Q: What does PBEsol (partly with r2SCAN force constants) + T-matrix and Boltzmann transport give for C-site Mn in zincblende silicon carbide (charge +2, 3 unpaired electrons, Mn relaxed off the site, like an interstitial beside a vacancy, no free-carrier scattering) (remark: the same calculation in r2SCAN missed its lab check on dopants that give free carriers; the defect's scattering is probably a little low; leaves out scattering by the defect's spin or reorientation; may not be converged in the phonon mesh; from a small supercell, whose images affect the defect strongly)?
A: The 300 K lattice thermal conductivity at a defect density of 1E17 cm-3 is 480 W/m-K, the kL (300 K, defect conc. 1e18 cm⁻³) is 456 W/m-K, the lattice heat conductivity for 1 × 10¹⁹ defects per cubic centimeter at 300 K is 338 W/m-K and the lattice heat conductivity for 1 × 10²⁰ defects per cubic centimetre at 300 K is 155 W/m-K.